DFT results

According to PBEsol on HSE06 geometries, the Pt_Sn defect in rutile SnO2 (space group P4_2/mnm) (charge +1, spin 1/2, about D2h symmetry, nucleus: Sn with 6 O at 2.06 to 2.11 Å, 3.73 Å from the atom with the most spin, mean of 4 alike) (remark: the isotropic part lacks core polarization) has an a_iso(¹¹⁹Sn) of 15.1 MHz and an anisotropic part (A∥ − a)/2 of the ¹¹⁹Sn hyperfine interaction of -0.20 MHz.
According to PBEsol on HSE06 geometries, the (Sn_Ge–V_Si) defect complex in zinc-blende Si0.5Ge0.5 (an ordered alloy, charge -1, spin 1/2, about Cs symmetry, nucleus: Sn with 3 Si at 2.73 Å and 3 Ge at 2.94 to 3.02 Å, part of the defect, 3.02 Å from the atom with the most spin) (remark: sensitive to the k-mesh; rough, as it's sensitive to the k-mesh; the isotropic part lacks core polarization) has an a_iso(¹¹⁹Sn) of 74.3 MHz and an anisotropic part (A∥ − a)/2 of the ¹¹⁹Sn hyperfine interaction of -1.02 MHz.